First-principles data

## Zn6S3Se2Te (space group C222), neutral S vacancy (site 1 of 2), 24-atom supercell, elemental reference states
SevenNet-l3i5+D3(BJ) (machine-learned potential) results
ΔE_f: 3.9 eV

## Zr7C3N4 (space group C2/m), neutral N interstitial, 42-atom cell, from the pure elements
PET-OMAD-S (machine-learned potential) results
ΔE_f: 2.3 eV

## Ta2NbN3 (space group P63/mmc), neutral N vacancy (next to 3 Nb and 3 Ta), 48-atom cell, from the pure elements
HSE06 results
remark: doubtful: it includes the strain energy of another functional's geometry
ΔE_f: 3.4 eV

## Ga6P3As2Sb (space group Pm), neutral As vacancy (site 2 of 2), 24-atom supercell, elemental reference states
r2SCAN results
ΔE_f: 3.4 eV

## Y2CS (space group R-3m), neutral C vacancy, 28-atom cell, from the pure elements
optB88-vdW results
remark: doubtful: it includes the strain energy of another functional's geometry
ΔE_f: 1.2 eV

## MnCoB2 (space group Pmc21), neutral Mn vacancy, 32-atom supercell, elemental reference states
r2SCAN results
ΔE_f: 2.2 eV

## LaAl2Si2 (space group P-3m1), neutral Al self-interstitial, 45-atom supercell, elemental reference states
PET-OMat-S (machine-learned potential) results
ΔE_f: 0.6 eV

## Mn3Co2Pt2Ni5 (space group Pm), neutral Co-on-Mn antisite defect (next to 4 Co, 4 Ni and 4 Pt), 24-atom supercell, elemental reference states
r²SCAN+rVV10 results
remark: doubtful: it includes the strain energy of another functional's geometry
ΔE_f: 0.8 eV

## Ba2LaTi2O7 (space group I4/mmm), neutral Ba vacancy, 24-atom cell, from the pure elements
HSE06 results
remark: doubtful: it includes the strain energy of another functional's geometry
ΔE_f: 1.0 eV

## SrCa2Cu2 (space group Cc), neutral Ca vacancy (3-fold site), 30-atom supercell, elemental reference states
LDA results
remark: doubtful: it includes the strain energy of another functional's geometry
ΔE_f: 1.9 eV

## Ti4PdS8 (space group C2/m), neutral S vacancy (site 2 of 3), 26-atom cell, from the pure elements
PET-OMat-S (machine-learned potential) results
ΔE_f: 1.9 eV

## Mn2FeGa (space group P4/mmm), neutral He at an interstitial site, 32-atom supercell, elemental reference states
PBEsol results
ΔE_f: 4.3 eV